Simulation summary

Task: estimate the LAK on r2SCAN geometries result for an O atom (bonded to 2 In and 1 Ga; 3.01 Å from the defect) at an O vacancy holding one H (charge +1; as H on metal; the missing O was bonded to 3 In; nearest metals In at 2.2 Å, In at 2.2 Å, In at 3.0 Å, Zn at 3.2 Å and In at 3.7 Å) in low-density a-InGaZnO4 model with ρ = 4.75 g·cm⁻³ (remark: such values missed their lab check; a learned potential made the glass).
Answer: ¹⁷O quadrupole coupling C_Q (eQV_zz/h) 4.60 MHz